Rb<sub>3</sub>AuClF in P2<sub>1</sub>/m, No. 11 by r²SCAN+rVV10 -> heat of formation -1.76 eV per atom
La<sub>3</sub>Rh<sub>6</sub>Ge<sub>5</sub> in Pmmn, No. 59 by r2SCAN -> heat of formation -0.92 eV per atom
Zr<sub>2</sub>ZnGa<sub>2</sub> in Fdd2, No. 43 by r2SCAN -> heat of formation -0.59 eV per atom
Co<sub>10</sub>GaB<sub>3</sub> in Fm-3m, No. 225 by r2SCAN -> heat of formation -0.09 eV per atom
Zr<sub>2</sub>Au<sub>3</sub>Ga in Fmmm, No. 69 by r2SCAN -> heat of formation -0.61 eV per atom
Tm<sub>2</sub>MoSbO<sub>8</sub> in Cmmm, No. 65 by r²SCAN+U -> heat of formation -2.79 eV per atom
Ag<sub>2</sub>Au<sub>5</sub>Ga in Pbam, No. 55 by r2SCAN -> heat of formation -0.08 eV per atom
Ra<sub>3</sub>Fe<sub>2</sub>O<sub>8</sub> in R-3m, No. 166 by r²SCAN+U -> heat of formation -2.01 eV per atom
Sr<sub>3</sub>LaCo<sub>2</sub>Ta<sub>2</sub>O<sub>12</sub> in Pm, No. 6 by r²SCAN+U -> heat of formation -2.98 eV per atom
Cs<sub>3</sub>Pb<sub>2</sub>MgF<sub>9</sub> in P-3m1, No. 164 by r2SCAN -> heat of formation -2.98 eV per atom
Ti<sub>2</sub>Fe<sub>2</sub>RuIrGa<sub>2</sub> in P-4m2, No. 115 by r2SCAN -> heat of formation -0.52 eV per atom
PdV<sub>4</sub>S<sub>8</sub> in P6<sub>3</sub>/mmc, No. 194 by r2SCAN -> heat of formation -0.97 eV per atom
Ba3Cr2NbO9 in P-3m1 by r²SCAN+U -> heat of formation -2.91 eV per atom
HfAgZn<sub>2</sub> in Cmcm, No. 63 by r2SCAN -> heat of formation -0.09 eV per atom
Sr4PbCeO8 in P2/m by r2SCAN -> heat of formation -2.80 eV per atom
YNiIr<sub>2</sub>B<sub>2</sub> in Cmmm, No. 65 by r2SCAN -> heat of formation -0.70 eV per atom